{"compound": "akimotoite (MgSiO₃)", "space_group": "R3̄, rhombohedral", "measured": "MgSiO3 (enstatite, Pbca): thermal conductivity = 4.34 W/(m K) (293 K), thermal conductivity = 4.5 W/(m K) (298 K, average of literature measurements, mostly 20-35 C)", "method": "r²SCAN+D3(BJ)", "lowest optical phonon at the zone centre (negative if imaginary) [cm⁻¹]": 299.1, "mean lattice thermal conductivity at 300 K [W/(m K)]": 28.61, "lattice thermal conductivity across the c axis at 300 K [W/(m K)]": 31.17, "mean lattice thermal conductivity at 300 K with a single isotope of each element [W/(m K)]": 29.21}
{"compound": "rhombohedral La₃FeBi", "space_group": "R3m, rhombohedral", "system": "+2% equibiaxial strain in (0001), other strain components zero", "method": "DFT-r2SCAN", "lowest optical phonon at the zone centre (negative if imaginary) [cm⁻¹]": -73.17}